First-principles data

When Nb$_{5}$Ta$_{2}$Ti (I4/mmm) is calculated with r²SCAN, the bulk resistivity times mean free path along the axis where the product is largest is 7.10 ×10⁻¹⁶ Ω m² and the transport spin polarization is 15 %.
When Pd$_{2}$LaGe$_{2}$ (I4/mmm) is calculated with r²SCAN, the bulk resistivity times mean free path along the axis where the product is largest is 15.3 ×10⁻¹⁶ Ω m².
We ran r²SCAN on Au$_{3}$Cu$_{2}$Sr (P6/mmm) and found that its bulk resistivity times mean free path along the axis where the product is largest is 13.2 ×10⁻¹⁶ Ω m².
We ran r²SCAN on ZnCuPd (I4mm) and found that its bulk resistivity times mean free path along the axis where the product is largest is 9.08 ×10⁻¹⁶ Ω m².
We ran r²SCAN on Fe$_{3}$YGe$_{2}$ (C2/m) and found that its bulk resistivity times mean free path along the axis where the product is largest is 26.6 ×10⁻¹⁶ Ω m² and its transport spin polarization is 52 %.
We ran r²SCAN on Hf2TiNi2Pd2P4 (Pm) and found that its bulk resistivity times mean free path along the axis where the product is largest is 203 ×10⁻¹⁶ Ω m².
When Zn$_{5}$Ir$_{6}$Ti (Immm) is calculated with r²SCAN, the bulk resistivity times mean free path along the axis where the product is largest is 17.1 ×10⁻¹⁶ Ω m².
We ran r²SCAN on CaCoGe2 (Cmcm) and found that its bulk resistivity times mean free path along the axis where the product is largest is 19.7 ×10⁻¹⁶ Ω m².
When Zn$_{4}$RuMg (Immm) is calculated with r²SCAN, the bulk resistivity times mean free path along the axis where the product is largest is 27.3 ×10⁻¹⁶ Ω m².
We ran r²SCAN on RhCo$_{2}$Cr (I-4m2) and found that its bulk resistivity times mean free path along the axis where the product is largest is 9.89 ×10⁻¹⁶ Ω m² and its transport spin polarization is -16 %.
We ran r²SCAN on Al$_{5}$Au$_{5}$Ba$_{2}$ (Amm2) and found that its bulk resistivity times mean free path along the axis where the product is largest is 33.1 ×10⁻¹⁶ Ω m².
We ran r²SCAN on Zr4CN (Imma) and found that its bulk resistivity times mean free path along the axis where the product is largest is 21.1 ×10⁻¹⁶ Ω m² and its transport spin polarization is 19 %.